Formula  Space group  System  Theory  Remark  Workfunction [eV]
IrHf2Si2  P4/mbm  (100)-oriented surface, 9.3 Å thick film  GGA-PBEsol  -  4.03
AlMg2Ca3  -  (110) slab, approximately 11 Å thick  GGA-PBEsol  -  3.10
CuHfSc  I4mm  (110)-oriented surface, 11.1 Å thick film  HSE  -  3.27
Pd2Nb  I4/mmm  (100)-oriented surface, 10.0 Å thick film  HSE  -  4.30
ScY4Se4  I4/m  (110)-oriented surface, 6.2 Å thick film  vdW-DF-cx  -  3.13
InY2La  I-4m2  (100)-oriented surface, 7.1 Å thick film  r²SCAN  -  3.07
YCa8  I4/mmm  (001)-oriented surface, 10.9 Å thick film  r²SCAN  -  2.80
Pd2AuBi4  R-3m  (10-11) surface, 11.8 Å film  r²SCAN+SOC  -  4.15
HfCu2  I4/mmm  (110) surface, 6.9 Å film  v2-sregTM  -  4.25
Ni5Cr  P-62m  (10-10)-oriented surface, 14.7 Å thick film  GGA-PBEsol  -  4.83
NiCo2Si3  -  (11-20) slab, ≈8-Å-thick layer, film plane {110} in the underlying cubic frame, outermost Co exchanged for Pd  DFT-LDA  -  5.01
C14 Laves phase Cd2Ca  -  (10-10)-oriented surface, 15.4 Å thick film  r²SCAN  -  3.18
Zn2AuLaGe  I4mm  (100)-oriented surface, 8.5 Å thick film  r²SCAN  -  3.48
PdScP  Pnma  (001)-oriented surface, 11.2 Å thick film  r²SCAN  -  3.08
BaMgGa3  -  (100) film, about 14 Å thick, with Al for the outermost Ga  r²SCAN  -  3.46
Ir4Mn  I4/m  (001)-oriented surface, 5.7 Å thick film  r²SCAN  not the ground state  5.19
ZnRb2Ge  Cmcm  (010)-oriented surface, 7.8 Å thick film  GGA-PBEsol  -  1.85
Ta3Mo2Rh  P4/mmm  (110) surface, 9.1 Å film  GGA-PBEsol  -  4.75
BiSnAu  P3m1  (11-20)-oriented surface, 4.2 Å thick film  r²SCAN  -  4.47
NiCu2Si  I-4m2  (100) surface, 5.4 Å film  HSE  -  4.63
Pt5Rh2Mo2  C2/m  (100)-oriented surface, 12.4 Å thick film  r²SCAN  -  5.03
CuAg8  -  (100) slab, ≈9-Å-thick layer, film plane {731} in the underlying cubic frame, outermost Ag exchanged for Au  BEEF-vdW  -  4.71
Pb2CGe  R3m  (11-20) surface, 6.1 Å film  r²SCAN  doubtful  3.29
Mo5V4  C2/m  (110)-oriented surface, 3.7 Å thick film  GGA-PBEsol  -  4.28
AuRu4Sc5  P4/mmm  (110)-oriented surface, 9.1 Å thick film  DFT-LDA  -  4.28
Ir2Ti2Mg  -  (101) slab, around 11 Å in thickness, indices relative to the ordered structure's axes, outermost Ir exchanged for Ru  GGA-PBEsol  -  3.77
Sc3NiZn2  Cmmm  (100) surface, 11.6 Å film  r²SCAN  -  3.64
Mn2YB2  I4/mmm  (100)-oriented surface, 3.4 Å thick film  HSE  doubtful  3.10
Ir3CoSi2  Pmc21  (110) surface, 3.5 Å film  HSE  doubtful  4.90
Ti4N5  I4/m  (100)-oriented surface, 13.2 Å thick film  GGA-PBEsol  -  3.47
AlAu4Ti3  I4/mmm  (100)-oriented surface, 6.6 Å thick film  r²SCAN  doubtful  4.21
V3W3Cr2  Immm  (010) surface, 10.7 Å film  r²SCAN  -  4.85